DFT (PBEsol) predicts that a germanium substitutional on tin in kesterite Ag2S4SnZn (site fraction 1/4) has a computed widest band gap in the vicinity of the Fermi level of 0.504 eV and a computed energy gap between occupied and unoccupied states of 0.504 eV.

DFT (PBEsol) gives Ca6Cu6AsP3Sb2 [P-6] a mixing energy relative to Ca3Cu3As2Sb and Ca3Cu3P2Sb in the P-62m structure of 0.431 meV/atom.

r2SCAN meta-GGA gives the (100) surface of Y2RhAl4Ge2 [I4/mmm] (8.3 Å film) a density of states within about 0.2 eV of the Fermi energy of 0.467 states/eV per atom.

DFT-LDA predicts that the (11-20) surface of MoNiCu [P-6m2] (6.1 Å film) has a density of states within about 0.2 eV of the Fermi energy of 1.261 states/eV per atom.

DFT (PBEsol) predicts that V substituting for Cr in Cr4Ga [I4/m] (8.33% V) (remark: doubtful: the average over energy may be far from the value at the Fermi level itself, and can even change the other way) has a density of states within about 0.4 eV of the Fermi energy of 0.734 states/eV per atom.

DFT-LDA predicts that LaRu2Sb2 [Cmme] has a density of states within about 0.4 eV of the Fermi energy of 0.669 states/eV per atom.

r2SCAN+D3(BJ)-ATM gives the (110) surface of La3GaO [C2/m] (12.4 Å film) a density of states within about 0.2 eV of the Fermi energy of 0.804 states/eV per atom.

HSEsol predicts that a germanium substitutional on aluminum in 211 MAX phase AlCV2 (site fraction 1/8) has a density of states within about 0.4 eV of the Fermi energy of 0.380 states/eV per atom.

r2SCAN meta-GGA gives Al7As3InP5 [Cm] an a-axis length of 25.98 Å, a lattice constant b of 3.960 Å and a cell parameter along the c axis of 6.854 Å.

r2SCAN+rVV10 gives a rhenium substitutional on zinc in LiNbO3-type O3SnZn [R3c] (site fraction 1/8) a total spin moment per cell of 3 μ_B.

AM05 predicts that BaNb7O9 [P4/mmm] has a density of states within about 0.4 eV of the Fermi energy of 0.280 states/eV per atom.

HISS predicts that the (010) surface of ZnWO4 [P21/c] (11.7 Å film) (remark: doubtful: the cells may differ in a second way, such as a distortion that only some of them made, so their differences needn't come from the stated change) has a computed VBM–CBM gap of 4.64 eV.

optPBE-vdW gives a neutral lanthanum vacancy (20-fold site) in LaPt5Sb [P-1] (42-atom supercell) a density of states within about 0.4 eV of the Fermi energy of 0.641 states/eV per atom.

HSE06 hybrid DFT gives the As4Ga4InSb(100) surface [Imm2] (film 4.1 angstroms in thickness) a conduction band minimum below the vacuum level of 3.65 eV.

r2SCAN meta-GGA predicts that I substituting for Te in NaGaTe2 [I-42d] (1 in 16) has an a-axis length of 7.095 Å, a cell parameter along the c axis of 10.96 Å, an average distance from the dopant site to its 2 nearest neighbors of 2.863 Å and a relative change in mean atomic volume of 2.145 %.

vdW-DF-cx predicts that Zr4Cd2O [P-1] has a density of states within about 0.4 eV of the Fermi energy of 0.825 states/eV per atom.

PET-MAD-S 1.6 (machine-learned potential) predicts that a neutral magnesium vacancy in Cu2LaMgSi2 [C2/m] (pure-element reservoirs, 24-atom supercell) has a defect formation enthalpy ΔHf of 1.64 eV.

DD-PBE0 predicts that In substituting for Mg (site 2 of 2) in Mg2ZnS3 [Cc] (1 in 12) has a computed widest band gap in the vicinity of the Fermi level of 2.600 eV, a computed energy gap between occupied and unoccupied states of 1.047 eV, a total spin moment per cell of 1 μ_B and a highest spin magnetic moment among all atomic sites of 0.246 μ_B.

PET-OMAD-S (machine-learned potential) gives the CuPtSb(110) surface [F-43m] (film 6.4 angstroms in thickness) a surface formation energy of 1.01 J m⁻².

r2SCAN+D3(BJ) predicts that the Bi2F8Zn(010) surface [C2/m] (film 11.0 angstroms in thickness) has an ionisation energy of 7.80 eV.

DFT (PBEsol) predicts that the Cu2GeTe3(010) surface [Imm2] (film 12.6 angstroms in thickness) has a work function φ of 4.60 eV.

HSE06 hybrid DFT gives neutral germanium on the scandium site (next to 6 Ga and 1 Ge) in Ga3GeSc4 [Pmm2] (pure-element reservoirs, 32-atom supercell) (remark: doubtful: it includes the strain energy of another functional's geometry) a defect formation enthalpy ΔHf of 2.54 eV.

r2SCAN+D3(BJ) gives the C2GaGeV4(11-20) surface [P-6m2] (film 5.9 angstroms in thickness) a surface formation energy of 3.08 J m⁻².

DFT-LDA predicts that Ta substituting for Zr (site 1 of 2) in Zr3MoRu2Si3 [Cm] (1 in 9) (remark: doubtful: it includes the strain energy of another functional's geometry) has an energy of substitution of 0.71 eV.

r2SCAN meta-GGA predicts that In6LaNi4 [I-42m] has a V/N of 19.6 Å3/atom.

r2SCAN+D3(BJ) predicts that a sheet of PdTaTe5 [Cmcm] (2 monolayers) has a work function φ of 4.83 eV.

TM predicts that C3Hf2NbW [P-1] has a density of states within about 0.4 eV of the Fermi energy of 0.356 states/eV per atom.

r2SCAN meta-GGA predicts that AlBa3Bi4Sc [Cm] (remark: doubtful) has a conduction-band effective mass of 0.26 mₑ.

DFT (PBEsol) gives CsMo3Te3 [P63/m] a Voigt–Reuss–Hill shear modulus of 15.51 GPa, a polycrystalline Young's modulus (Hill) of 39.09 GPa, an elastic tensor component C11 of 29.63 GPa, an elastic tensor component C12 of 14.26 GPa, an elastic tensor component C13 of 10.20 GPa and an elastic tensor component C33 of 169.9 GPa.

HSE06 hybrid DFT gives the Ag3La4Sn(100) surface [I4/mmm] (film 5.4 angstroms in thickness) a work function φ of 2.80 eV.

r2SCAN meta-GGA gives Hf2Zr7 [P-62m] a V/N of 23.1 Å3/atom.

DFT (PBEsol) predicts that Ge substituting for Si in LaAu6Si2 [P4/mmm] (1 in 8) has a density of states within about 0.4 eV of the Fermi energy of 0.337 states/eV per atom.